DFT results

Compound  Space group  Case  Functional  Remark  Result
amorphous InGaZnO4 generated with a cooling rate of 3 K/ps  -  O atom (bonded to 1 In, 1 Ga and 2 Zn at 1.83 to 2.63 Å), defect-free, melt-quenched sample 8  LAK on r2SCAN geometries  such values missed their lab check; a learned potential made the glass  ¹⁷O quadrupolar coupling constant C_Q -4.08 MHz
ZrCp(NMe2)3 adsorbed on bare Ti(0001)  -  coverage 0.84 per nm², intact  rev-vdW-DF2  the program warned about an electronic state; at best metastable, as a reacted form is lower in r2SCAN+rVV10  shortest bond from adsorbate C to surface Ti 2.09 Å
amorphous oxide of Ga and Zn in the atomic ratio 1:2  -  O atom (bonded to 3 Zn; 3.21 Å from the defect) at an O vacancy holding two H (charge 0; as two H on metals; the missing O was bonded to 1 Ga and 3 Zn; nearest metals Zn at 1.6 Å, Ga at 1.9 Å, Zn at 1.9 Å, Zn at 3.0 Å and Zn at 3.2 Å)  LAK on r2SCAN geometries  such values missed their lab check; a learned potential made the glass  ¹⁷O quadrupolar coupling constant C_Q 2.03 MHz
uncovered Mo(110) surface  -  reaction TiCl3* → TiCl2* + Cl* (further dissociation; following TiCl4 → TiCl3* + Cl*; the grafted Ti is bonded to three Mo of the surface), surface cell area 1.12 nm²  RPBE//r2SCAN+rVV10  not checked against measurements  activation energy 0.01 eV; reverse barrier 0.02 eV
silanol-terminated SiO2 (α-cristobalite, (101) face) with 4.9 single ≡Si–OH sites per nm²  -  Cl atom (bonded to B) of intact adsorbed BCl3, at a coverage of 0.61/nm²  r2SCAN on r2SCAN+rVV10 geometries  -  Bader charge on Cl in the ground state -0.71 e; Q_Bader of Cl (final state, incl. core-hole charge) 0.06 e; adsorbate's uptake of Bader electrons in response to core ionisation (overstates the charge transfer) 0.09
surface dissociation step C2H6(ad) → 2 CH3(ad) on RhAl(110), Al/Rh termination  -  -  rev-vdW-DF2  this method missed its lab check  Ea from the adsorbed reactant 2.38 eV; transition-state energy relative to the gas-phase reactant 2.13 eV
gas-phase reaction Fe(triaz)3 → Fe(triaz)2 + triaz  -  triaz: 1,3-diisopropyltriazenido  ωB97M(2)//PBE0-D3(BJ)  not checked against measurements; the functionals disagree widely; far from the other functionals; a ground state's spin is unsure  bond dissociation energy at 298 K (as an enthalpy) 272.0 kJ/mol
the aqueous equilibrium [Cu(NH2OH)(H2O)3]⁺ + NH2OH ⇌ [Cu(NH2OH)2(H2O)]⁺ + 2 H2O  -  ligand, in any protonation state: hydroxylamine  PBE0-D3(BJ)/SMD//B3LYP-D4 with no outer waters  the same calculation in ωB97M-V/SMD missed its lab check; the method's mean absolute error on like measurements is 8.8 log units  log10 of the stability constant at 25 °C 5.9
zinc blende indium phosphide  -  Sn on the P site, using elemental reference phases for the atomic chemical potentials  r2SCAN+rVV10 with HSE06 band edges  not checked against measurements  formation energy (EF = Eg/2) 2.07 eV; most stable charge state with the Fermi level at midgap -1 e
Ca7Ni4Sn13  P4/m  r2SCAN structure  r2SCAN+SOC + Boltzmann transport with a constant mean free path  not checked against measurements  relative resistivity change in a transverse magnetic field (orbital effect, averaged over three axes, B times mean free path of 100 T nm) 3.4 %; relative resistivity change in a transverse magnetic field (orbital effect, averaged over three axes, B times mean free path of 1000 T nm) 81 %; three-axis-averaged longitudinal orbital magnetoresistance at Bλ = 100 T·nm 1.4 %; three-axis-averaged longitudinal orbital magnetoresistance at Bλ = 1000 T·nm 19 %
HfSi  Pnma  (111) surface, outer planes as cut: Si/Hf/Hf/Si at depths of 0.0/0.3/0.6/0.9 Å, axes: 6.9 × 3.8 × 5.2 Å  RPBE//rev-vdW-DF2  not checked against measurements  surface formation energy 1.96 J/m^2
bare Ru(0001) versus 4H-SiC(0001), with one OH on each top Si atom  -  initial uptake of tricarbonyl(trimethylenemethane)ruthenium after the inhibitor aniline (100 Pa; a full layer wherever it stays), precursor supplied at 10 Pa  transition-state theory on optB88-vdW//r2SCAN+rVV10 (no better than guessing on published processes)  r2SCAN+rVV10 missed its lab check on sticking probabilities; first steps on ideal surfaces, not a film's selectivity; this approach missed its lab check on selectivity; uptake on Ru(0001) may be too high; uptake on hydroxylated SiC may be too high  lg of the uptake rate on Ru(0001) relative to that on hydroxylated SiC, at 150 °C 18.7; lg of the uptake rate on Ru(0001) relative to that on hydroxylated SiC, at 250 °C 15.8; lg of the uptake rate on Ru(0001) relative to that on hydroxylated SiC, at 350 °C 13.9
intrinsic fault in the (111) stacking of a random fcc Cu0.917Pt0.083 alloy  -  neglecting segregation  r²SCAN  this method missed its lab check  areal fault energy 64.4 mJ/m²
clean (001) surface of C54-type TiSi2  -  full inhibitor layer of (dimethylamino)trimethylsilane (bound by SiMe3(NMe2) → SiC3H9* + C2H6N*), 1.3 molecules per nm² in a 1.57 nm² surface cell  r2SCAN+rVV10  this method missed its lab check on layers' densities and losses; the slab has a lower form  average reaction energy per molecule -1.29 eV; re-adsorption reaction energy of the least strongly bound molecule -1.34 eV
Ag adatom on bare TiN(111), Ti-terminated  -  -  RPBE  the same calculation in r2SCAN+rVV10 missed its lab check on barriers; the program warned about an electronic state; the slab's magnetism may be an artefact  Ed (hopping, easiest direction) 0.064 eV
c-boron nitride  -  Cr on the B site, defect density 1e20 cm-3, +1 charge state, 2 unpaired spins, electron-phonon scattering not included  PBEsol (partly with r2SCAN force constants) + T-matrix and Boltzmann transport  the same calculation in r2SCAN missed its lab check on dopants that give free carriers; the defect's scattering is probably a little low; leaves out scattering by the defect's spin or reorientation; from a small supercell, whose images affect the defect strongly  lattice thermal conductivity reduction at room temperature 58 %; excess thermal resistivity at room temperature 1.6 m K/kW